Nb2TiC3 (P-3m1); vdW-DF2; volume per atom 11.6 Å³/atom
SnZrSe4 (I-4); PBEsol; effective mass of electrons 0.68 m₀
CaSnN2 (R-3m); PBEsol; lowest zone-center optical phonon frequency (negative if imaginary) 76.60 cm^-1
TaZr2C2N (P3m1); PET-OMAD-S (machine-learned potential); volume per atom 11.8 Å³/atom